Q: What does DFT (LDA) give for a Cd atom occupying a Zn lattice site in Al7Zn2 (P-31m) (1 in 6) (remark: doubtful: it includes the strain energy of another functional's geometry)?
A: The substitution energy is 0.42 eV.

Q: What does r2SCAN+SOC give for Pd substituting for Ag (13-fold site) in Ag2Cu (P4/nmm) (1 in 16)?
A: The substitution energy is -0.47 eV.

Q: What does DFT (r2SCAN) give for a Sb atom occupying a Sn lattice site in Ag2HgLa4Sn (Pmmm) (1 in 4)?
A: The substitution energy is -0.69 eV.

Q: What does DFT (r2SCAN) give for V substituting for Ti in Zr2TiGeO8 (C222) (1 in 4)?
A: The substitution energy is 2.42 eV.